compound & case & method & remark & reactive adsorption energy from the gas (negative if exothermic) [eV] \\
\hline
Cl2 adsorbate on a hydroxylated monoclinic ZrO2(-111) surface with a bridging OH coverage of 4.5 per nm² & coverage 0.75 per nm², reacted: split into Cl (on Zr) and OHCl (with OH from the surface, on Zr), 1 Cl-Cl bond opened & r2SCAN+rVV10 & not checked against measurements; other products may be lower & -0.97 \\